Simulation summary

a-InGaZnO4 cooled at a rate of 270 × 10¹² K/s, Zn atom (bonded to 4 O at 1.91 to 2.07 Å), non-defective cell, melt-quench realization 6 / r2SCAN with semicore states (remark: such values missed their lab check; a learned potential made the glass) / ⁶⁷Zn quadrupole coupling constant (C_Q): -15.7 MHz